Calculated properties

| Crystal | Case | Method | Remark | Result |
|---|---|---|---|---|
| Be + Mn system (two neutral atoms in free space) | zero of energy at infinitely separated atoms, lowest electronic state obtained | scalar-relativistic PBE0 | not checked against measurements | interaction energy at a separation of 0.1 Å 7329.1 eV; interaction energy at a separation of 0.125 Å 5143.7 eV; interaction energy at a separation of 0.15 Å 3788.2 eV; interaction energy at a separation of 0.2 Å 2222.6 eV; interaction energy at a separation of 0.25 Å 1384.7 eV; interaction energy at a separation of 0.3 Å 904.2 eV |
| an isolated pair of neutral Sr and Mo atoms | lowest electronic state found, relative to the separate atoms | scalar-relativistic MP2 | not checked against measurements | interaction energy at a separation of 1.5 Å 21.97 eV; interaction energy at a separation of 1.6 Å 13.81 eV; interaction energy at a separation of 1.8 Å 5.645 eV; interaction energy at a separation of 2.6 Å 0.522 eV; interaction energy at a separation of 2.8 Å 0.016 eV; interaction energy at a separation of 3 Å -0.258 eV |